Crystal, Space group, System, Theory, Remark, Result
CuMnTe2, "P-4m2, #115", "neutral Cu antisite on the Mn site (Cu_Mn), supercell size: 32 atoms", GGA-PBEsol, -, DOS within ~0.4 eV of EF 0.487 states/eV per atom; spin polarization near EF 56.92 %; total spin magnetic moment of the cell 26 Bohr magnetons; largest local spin magnetic moment μ_spin 3.895 Bohr magnetons
W2FeB2, "P4/mbm, #127", "substitutional Ni on the Fe site (Ni_Fe), 1 in every 6 substituted", r²SCAN, -, DOS within ~0.4 eV of EF 0.406 states/eV per atom; spin polarization near EF -4.51 %; total spin magnetic moment of the cell 10.62 Bohr magnetons; largest local spin magnetic moment μ_spin 2.102 Bohr magnetons
Cr3Si-type Nb3Si, -, "substitutional Mo on the Si site (Mo_Si), 1 in every 8 substituted", HSE, -, DOS within ~0.4 eV of EF 0.741 states/eV per atom
NpCo2, Fd-3m, -, GGA-PBEsol, doubtful, DOS within ~0.4 eV of EF 2.042 states/eV per atom
MgCo, Fd-3m, "neutral N interstitial, 24-atom cell", GGA-PBEsol, -, DOS within ~0.4 eV of EF 0.989 states/eV per atom; spin polarization near EF -48.35 %; largest local spin magnetic moment μ_spin 1.472 Bohr magnetons
ScCo2, "Fd-3m, #227", -, HSEsol, "doubtful: the cells may be in different spin or electronic states, so their differences needn't come from the stated change", DOS within ~0.4 eV of EF 0.459 states/eV per atom; spin polarization near EF -38.18 %; largest local spin magnetic moment μ_spin 1.672 Bohr magnetons
Mn2IrRh2PtAlGa, "I2_12_12_1, #24", -, HSE, -, DOS within ~0.4 eV of EF 0.131 states/eV per atom; spin polarization near EF 20.50 %; largest local spin magnetic moment μ_spin 4.157 Bohr magnetons
WMo4Rh5, "P4/mmm, #123", "substitutional Hf on the Mo site (Hf_Mo) (site 2 of 2), 25% Hf doping", DFT-LDA, -, DOS within ~0.4 eV of EF 0.713 states/eV per atom
Hf5Ni, "P2/m, #10", -, GGA-PBEsol, -, DOS within ~0.4 eV of EF 1.124 states/eV per atom
Mo2V2S5Se3, "P1, #1", "substitutional Sb on the Mo site (Sb_Mo) (next to 3 S and 3 Se), 1 in every 4 substituted", DFT-LDA, -, DOS within ~0.4 eV of EF 0.562 states/eV per atom
Zr2WTiTe8, "C2/m, #12", -, rVV10, -, DOS within ~0.4 eV of EF 0.597 states/eV per atom
Ti2PtAl3, P63/mmc, -, GGA-PBEsol, -, DOS within ~0.4 eV of EF 0.966 states/eV per atom; spin polarization near EF -1.22 %; largest local spin magnetic moment μ_spin 0.088 Bohr magnetons